Calculated properties

Calculations on gaseous Al(N(CH3)2)2(CH3) (10 Pa in 100 Pa N2) with unimolecular rate theory on CCSD(T)//PBE0-D3(BJ) (remark: the same calculation in ωB97M-V missed its lab check on main-group rates) yield a log10(k_tot/s⁻¹) for one-step unimolecular decomposition at 400 °C of -0.7.